Computed values

gaseous SbCl3(PMe3)⁻ (doublet, anion of: trichloro(trimethylphosphine)antimony) was studied in ωB97X-D3(BJ), where its min. Sb-Cl distance (centre to ligand) equals 2.565 Å, its largest Sb–Cl separation between centre and ligand equals 3.010 Å, its distance between the antimony and phosphorus atoms equals 2.497 Å, its narrowest Cl–Sb–Cl angle equals 89 degrees, its widest Cl–Sb–Cl angle equals 155 degrees and its minimum Cl-Sb-P angle equals 70 degrees.